Calculated properties

## pair of neutral Ar and Te atoms in vacuum, energies in the center-of-mass system, collision at zero impact parameter, lowest state found
scalar-relativistic LDA results
remark: not checked against measurements
internuclear separation at closest approach for E = 1 eV: 2.265 angstrom
internuclear separation at closest approach for E = 3 eV: 1.983 angstrom
internuclear separation at closest approach for E = 10 eV: 1.701 angstrom
internuclear separation at closest approach for E = 30 eV: 1.438 angstrom
internuclear separation at closest approach for E = 100 eV: 1.134 angstrom
internuclear separation at closest approach for E = 300 eV: 0.849 angstrom

## gas-phase reaction SiHMe(OEt)2 → Si(OEt)2 + CH4
r²SCAN-D4//PBE0-D3(BJ) results
298 K reaction enthalpy: 139.0 kJ mol⁻¹

## gaseous (SiCl3)2O, name: hexachlorodisiloxane
r²SCAN-D4//ωB97X-D3(BJ) results
remark: this method's mean absolute error is over its lab check's limit
vertical IE: 10.59 eV
AEA: 0.92 eV

## hydroxylated MgO(111), with 13.1 bridging OH per nm², Cl atom (no bond to the surface; accepting 3 H bonds from O) of reacted HCl (split into Cl (with no bond to the surface) and H (on O)), coverage 1.09 per nm²
r²SCAN+rVV10 results
remark: other products may be lower
minimum H···A hydrogen-bond distance with this atom as acceptor A and O as donor: 1.80 angstrom
height above the topmost non-hydrogen atom of the adsorbate-free surface: 2.6 angstrom

## pair of neutral V and Hf atoms in vacuum, lowest-lying state found, unrestricted orbitals
scalar-relativistic r²SCAN results
number of unpaired electrons (n_α − n_β) at r = 0.7 Å: 1
number of unpaired electrons (n_α − n_β) at r = 0.8 Å: 1
number of unpaired electrons (n_α − n_β) at r = 0.9 Å: 1
number of unpaired electrons (n_α − n_β) at r = 1 Å: 1
number of unpaired electrons (n_α − n_β) at r = 1.1 Å: 1
number of unpaired electrons (n_α − n_β) at r = 1.2 Å: 1

## O vacancy (V_O) in an MIM stack of amorphous Ta2O5 with TiN(001) electrodes, 5.2 more O atoms/nm², site coordinated to 1 Ta and 1 Ti, 1.9 Å from the electrode's surface plane at interface 2, 8.6×10¹³ cm⁻²
hybrid DFT (HSE06) results
remark: one site in one model; only metastable here; only its sign was checked against measurements
ΔΦ_e, positive for increasing effective work function: -0.26 eV

## α-cristobalite SiO2(101) with 4.9 single silanols per nm², surface Si atom (bonded to 3 O, and to O of the adsorbate; 1.9 Å below the adsorbate-free surface's top heavy atom) beside reacted MeCHO (turned into C2H5O2 (with OH from the slab, on Si)), coverage 0.61 per nm²
PBEsol ΔSCF on r²SCAN+rVV10 geometries results
remark: its lab check passed, but had no case like this; other products may be lower
Si 2p3/2 binding energy (referenced to the vacuum level of the adsorbate-free surface, calibrated to one measured line): 108.24 eV
Si 2p3/2 chemical shift referenced to the substrate's own Si 2p3/2 line: -0.16 eV

## β-silicon nitride [#176], Al-on-Si substitution complexed with an interstitial O atom, charge 0, spin 1/2, about C1 symmetry, nucleus: Si with 4 N at 1.71 to 1.81 Å, 2.67 Å from the atom with the most spin
PBEsol on HSE06 geometries results
remark: the isotropic part lacks core polarization
²⁹Si Fermi contact term: -25.5 MHz
silicon-29 dipolar hyperfine coupling constant (A∥ − A_iso)/2: -2.58 MHz

## dissociation of adsorbed RuH2(PF3)3 into adsorbed RuH2(PF3)2 and PF3 on the Al-terminated RuAl(100) surface
harmonic transition-state theory on RPBE//rev-vdW-DF2 results
log10 of the rate constant of the forward reaction in s⁻¹ at 200 °C: 8.4
log10 of the rate constant of the forward reaction in s⁻¹ at 300 °C: 9.2
log10 of the rate constant of the forward reaction in s⁻¹ at 400 °C: 9.8

## iridium [#225], free-standing 0.63 nm diameter [110] nanowire, periodic cell containing 6 atoms
PBEsol on rescaled r²SCAN geometries results
remark: the relaxation wasn't fully converged; functionals differ widely on its moments
maximum atomic magnetic moment: 0.00 μ_B

## gaseous GeS2, name: germanium disulfide
r²SCAN-D4//ωB97X-D3(BJ) results
remark: not checked against measurements
IE_ad: 9.85 eV
vertical electron affinity EA_v: 0.68 eV
AEA: 2.07 eV
vertical detachment energy of the anion: 2.89 eV

## gas-phase dissociation RhH(CO)4⁻ (rearranged) → Rh(CO)4⁻ + H
ωB97M-V//ωB97X-D3(BJ) results
remark: not checked against measurements; far from the other functionals
dissociation energy at 0 K: 0.68 eV